Simulation summary

Compound  Case  Theory  Remark  Infrared intensity I_⊥ (per cell, field perpendicular to the surface plane) [km/mol]
low-cristobalite SiO2(101) (single-silanol coverage: 4.9 nm⁻²)  band of the bend of OH bonded to Ta (mixed with the torsion of OH bonded to Ta; Ta-O stretch of OH bonded to Ta; the highest in wavenumber of 3 such; one mode per cell) at the reacting site before the step Ta-O-H* + HfCl4 → Ta-O-HfCl3* + HCl (earlier: TaCl5 binds at O-H and loses Cl as HCl, then H2O replaces the grafted group's Cl with OH, releasing HCl (four times)), cell area 1.6 nm²  r2SCAN+rVV10  not checked against measurements  0.4